At the PBEsol level, AgMg2BO4 (I-42m) shows a formation energy of -2.11 eV per atom.

According to PBEsol, CrMn2Ni (Fm-3m) (+3.6% biaxial strain in the (001) plane, other dimensions held) (remark: doubtful) has a DOS near EF (about ±0.2 eV) of 1.173 states/eV per atom, a mean Fermi speed of 2.094 10⁵ m/s, a spin polarisation in the vicinity of the Fermi level of -38.10 %, a highest spin magnetic moment among all atomic sites of 2.716 μ_B, a total energy per atom referenced to zero strain of 29.38 meV/atom and a mean in-plane stress (negative in compression) of 10.42 GPa.

According to r²SCAN+rVV10, SrMg5Sb4 (P-3m1) (remark: doubtful: it includes the strain energy of another functional's geometry) has a formation energy of -0.69 eV per atom.

According to r²SCAN+rVV10, LaRh2PtB (P4/mmm) has a DOS near EF (about ±0.4 eV) of 0.205 states/eV per atom.

According to r2SCAN, MgYSc2O (P4/mmm) has a bulk resistivity at room temperature of 35.0 μΩ·cm.

At the HSE06 level, NiRhAl2 (P3m1) shows an elastic-constant Debye temperature TD of 422.2 K.

At the LDA level, Zr3Ti3Al2Si (P-62m) shows a formation energy of -0.48 eV per atom.

According to PBEsol, CoPSe (Pmn21) has a bulk modulus K of 157 GPa.